## crystalline Hf3TiN4/a-HfO2, interfacial oxygen 2 nm⁻²
r²SCAN with HSE06 band edges results
remark: a learned potential made the glass; doubtful
Schottky barrier to the valence band: 4.118 eV

## Zr9S2(110) [I41/amd] on RuAl2(111) [Fddd]
r²SCAN+rVV10 with HSE06 band edges results
remark: this method failed a lab check: a barrier's change between two metals on one substrate
Schottky barrier to the conduction band: 0.84 eV
Schottky barrier to the valence band: -0.24 eV

## film of Cu3TaS4(100) [P-43m] on Cu2ZnSnS4(001) [I-4]
r²SCAN+rVV10 with HSE06 band edges results
valence band offset Ev(film) − Ev(substrate): -1.18 eV
conduction band offset Ec(film) − Ec(substrate): 0.34 eV

## film of Mg3NF3(100) [Pm-3m] on CuAlTe2(001) [I-42d]
r²SCAN+rVV10 with HSE06 band edges results
valence band offset Ev(film) − Ev(substrate): -1.26 eV
conduction band offset Ec(film) − Ec(substrate): 2.11 eV

## C(0001) [P63/mmc] on a CdTe(110) [F-43m] substrate
r²SCAN+rVV10 results
remark: this method failed a lab check: work of separation
work per unit area to separate the interface into two free surfaces: 0.20 J/m^2

## crystalline Nb3AlN4 on amorphous ZrO2
r²SCAN with HSE06 band edges results
remark: a learned potential made the glass; doubtful
Schottky barrier to the valence band: 4.267 eV

## TiAl/3C-SiC(001) stack
r2SCAN results
interfacial energy: 1.59 J/m^2

## ZrGa/CdZnTe2(110) stack
r2SCAN results
interfacial energy: 0.28 J/m^2

## single-layer WSSe (S side down) on a V(110) electrode
r²SCAN+rVV10 with HSE06 band edges results
remark: this method failed a lab check: a barrier's change between two contacts, against spectra
Schottky barrier to the conduction band: 0.743 eV
Schottky barrier to the valence band: 1.187 eV

## MoSi2/Si(111) stack, with Pt segregated at the interface
r²SCAN with HSE06 band edges results
remark: this method failed its lab check
Schottky barrier to the conduction band: 0.80 eV
Schottky barrier to the valence band: 0.32 eV

## HfO2(011) [Pbca] on a Ti(0001) [P63/mmc] substrate
r²SCAN+rVV10 results
remark: an idealized interface; this method failed its lab check
clamped-ion inverse interface capacitance: -1.9 m²/F
clamped-ion EOT penalty: -0.7 Å

## a-P0.9Tb0.1O2.4 on a GaN substrate
r²SCAN with hybrid band edges results
remark: a learned potential made the glass; this method failed a lab check: barrier for electrons; 4f levels left out
conduction-edge offset (insulator relative to the semiconductor): 5.172 eV

## crystalline Tl on amorphous ZrO2 with 2 O/nm² between them
r2SCAN results
remark: a learned potential made the glass; this method failed its lab check
effective workfunction Φ_eff: 4.574 eV

## Ti2Cu3 on InGaAs2(110)
r²SCAN with HSE06 band edges results
remark: this method failed its lab check
Schottky barrier to the conduction band: -0.37 eV
Schottky barrier to the valence band: 0.89 eV

## Y2C(0001) [R-3m] on CuInTe2(103) [I-42d]
r²SCAN+rVV10 with HSE06 band edges results
remark: this method failed a lab check: a barrier's change between two metals on one substrate
Schottky barrier to the conduction band: 0.16 eV
Schottky barrier to the valence band: 0.67 eV

## Pnma BaCu2S2(001) on P-3m1 CaMg2Sb2(0001)
r²SCAN+rVV10 with HSE06 band edges results
valence band offset Ev(film) − Ev(substrate): -0.42 eV
conduction band offset Ec(film) − Ec(substrate): 0.43 eV

## TiSb2(110) [I4/mcm] on a ThRh3(100) [Pm-3m] substrate
r²SCAN+rVV10 results
work per unit area to separate the interface into two free surfaces: 3.92 J/m^2
shortest interatomic distance across the interface: 2.39 Å
contact potential difference Φ(film) − Φ(substrate): -0.13 eV

## junction between AlSb and AlGaSb (Al content 81.25%) grown on InAs(001)
HSE06 with spin–orbit coupling results
conduction band offset Ec(second layer) − Ec(first layer): 0.003 eV
valence band offset Ev(first layer) − Ev(second layer): -0.088 eV
calculated band gap Eg of the first layer: 1.419 eV
calculated band gap Eg of the second layer: 1.335 eV

## ScGe on GaN(10-10)
r2SCAN results
interfacial energy: 0.90 J/m^2

## film of MoO3(100) [Pnma] on AlGaAs2(100) [P-4m2] [zincblende (110)]
r²SCAN+rVV10 with HSE06 band edges results
valence band offset Ev(film) − Ev(substrate): -2.96 eV
conduction band offset Ec(film) − Ec(substrate): -1.51 eV

## Fddd TiSi2(111) on P42/mnm Ti2N(111)
r²SCAN+rVV10 results
work per unit area to separate the interface into two free surfaces: 3.33 J/m^2
shortest interatomic distance across the interface: 1.91 Å
contact potential difference Φ(film) − Φ(substrate): 0.19 eV

## AuCu3 on 6H-SiC(000-1)
r2SCAN results
interfacial energy: 1.62 J/m^2

## film of Se(10-10) [P3121] on Ag3AsS4(110) [Pmn21]
r²SCAN+rVV10 with HSE06 band edges results
valence band offset Ev(film) − Ev(substrate): 0.18 eV
conduction band offset Ec(film) − Ec(substrate): 0.16 eV

## AlW/a-HfO2
r2SCAN results
remark: a learned potential made the glass
vacuum work function of the electrode cleaved from the insulator: 4.274 eV
rigid work of separation: 2.199 J/m^2